First-principles data

Within r2SCAN, Ca4OSe3 (Pmn21) is found to have a magnetization M of 0.0 μB/atom. Within r2SCAN, Cu3Sn (Cmcm) is found to have a magnetization M of 0.0 μB/atom.